- K₂Na₂Zn₂PbGe [Pmmn, #59]: r2SCAN+rVV10 calculated E_g 0.2 eV
- KPaOF₄ [P1̄, #2]: r2SCAN magnetic moment per atom 0.0 μ_B/atom
- lithium cobalt ruthenium oxide Li₄CoRuO₆ [C2, #5]: r2SCAN formation energy per atom -1.8 eV per atom
- cobalt iron oxide CoFeO₃ [R3̄, #148]: r2SCAN+rVV10 maximum local magnetic moment 3.71 Bohr magnetons, saturation magnetisation μ_0M_s 0.00 T, min(E_non-FM) − E_FM -68 meV per magnetic atom
- rocksalt caesium bromide: r2SCAN+rVV10 atomic volume 47 Å^3/atom
- CdF₂·2H₂O [C2/m, #12]: HSE06 calculated E_g 5.9 eV
- Ba2ThP2S [P-3m1]: r2SCAN+rVV10 magnetic moment per atom 0.0 μ_B/atom
- ZrPCl [Pmmn]: vdW-DF3-opt2 atomic volume 23 Å^3/atom
- K2YAuTe3 [P63/mmc]: PBE magnetic moment per atom 0.0 μ_B/atom
- La₂ZnN₂I₂ [I4̄m2, #119]: r2SCANh magnetic moment per atom 0.0 μ_B/atom
- Eu₂SnSb₂H₂ [P4̄m2, #115]: PBE formation energy per atom -0.5 eV per atom
- bismuth scandium selenide BiScSe₃ [Pnma, #62]: r2SCAN+rVV10 incompressibility 40 GPa
- RhSbSe3 [Pnma]: HSE06 calculated E_g 0.9 eV
- manganese hafnium tantalum oxide Mn₂Hf₃Ta₂O₁₃ [C2/m, #12]: PBE formation energy per atom -2.8 eV per atom
- NaAgI2 [P3m1]: HSE06 calculated minimum direct band gap 3.16 eV
- Li₁₄Si₃O₁₃ [C2/c, #15]: r2SCAN crystallographic density D_x 2.34 g/cc, energy relative to competing phases 43 meV atom⁻¹, E_coh 4.89 eV per atom
- ReBr₂Cl₂ [Fdd2, #43]: HSE06 calculated minimum direct band gap 2.11 eV
- 4H-germanium [P6₃/mmc, #194]: HSE06 calculated minimum direct band gap 0.61 eV
- Na₃TlSiO₄ [P1̄, #2]: r2SCAN formation energy per atom -2.1 eV per atom
- BaCo2Ge2 [I4/mmm]: r2SCAN incompressibility 72 GPa
- K₄Ca₂As₂Te [I4/mmm, #139]: r2SCAN+rVV10 atomic volume 36 Å^3/atom
- Ti₅B₄S₃ [P6̄m2, #187]: PBE atomic volume 12 Å^3/atom
- sodium titanium fluoride NaTiF₄ [Pbcn, #60]: r2SCAN+U maximum local magnetic moment 0.69 Bohr magnetons, saturation magnetisation μ_0M_s 0.00 T, min(E_non-FM) − E_FM -6 meV per magnetic atom
- molybdenum(V) oxide (Mo₂O₅) [C2/c, #15]: r2SCAN+U maximum local magnetic moment 1.51 Bohr magnetons, min(E_non-FM) − E_FM -1.1 meV per magnetic atom
- lithium osmium boride LiOsB [Fdd2, #43], no spin: r2SCAN atomic volume 12 Å^3/atom
- Si₆BiAs₃ [P3̄m1, #164]: HSE06 calculated E_g 0.0 eV
- potassium copper telluride KCuTe [P6₃/mmc, #194]: r2SCAN+rVV10 magnetic moment per atom 0.0 μ_B/atom
- Mg4Mn2TiO8 [I4/mmm]: r2SCAN+U crystallographic density D_x 4.00 g/cc
- potassium aluminum sulfide KAlS₂ [P2₁2₁2₁, #19]: r2SCAN+rVV10 formation energy per atom -1.5 eV per atom
- Ba-Ni-Ga compound BaNi₅Ga₃ [Cmcm, #63]: r2SCAN crystallographic density D_x 7.51 g/cc, energy relative to competing phases 58 meV atom⁻¹, E_coh 4.05 eV per atom, density of states at the Fermi level 0.44 per eV per atom
- lead mercury titanium oxide Pb₂HgTiO₅ [P4mm, #99]: r2SCAN atomic volume 16 Å^3/atom
- tantalum cobalt germanide TaCoGe [Pnma, #62], double counting: fixed, kelvin: 600: PBEsol+DMFT at 600 K with a fixed double counting, paramagnetic paramagnetic DMFT band gap 0.0 eV, mass enhancement m*/m from DFT+DMFT 1.3, DMFT electronic specific heat coefficient per formula unit 1.8 mJ/(mol K²), DMFT long-time local moment along one axis in the paramagnetic state, maximum over sites 0.1 Bohr magnetons, max. local √⟨m_z²⟩ (DMFT) 1.40 Bohr magnetons